Computed values

Within r2SCAN, RuCuBi2O6 (P21/c) (remark: elastically unstable) is found to have a stiffness coefficient c46 of 4.2 GPa.

CoSrF6 (R-3) was studied in r2SCAN+U, where its electron density-of-states effective mass equals 4.6 m₀, its electron effective density of states (Nc) at room temperature equals 2.4e+20 cm⁻³, its energy offset of the next same-spin conduction band equals 1.20 eV, its energy distance to the bottom of the conduction band of opposite spin equals 0.56 eV, its effective hole mass equals 6.3 m₀ and its DOS effective mass m*_DOS (holes) equals 7.8 m₀.

Within r2SCAN, La3Pd2Ag4 (C2/m) is found to have a 450 nm reflectance of 42 %, a 550 nm reflectance of 45 %, a 633 nm reflectance of 53 % and a 650 nm reflectance of 55 %.

RbAuUTe3 (Cmcm) was studied in r2SCAN+rVV10 shifted to the HSE06 gap, where its n (E ∥ a, λ = 589 nm) equals 3.46, its index of refraction for b-polarized light (589 nm) equals 2.95 and its refractive index n_c at 589 nm equals 3.54.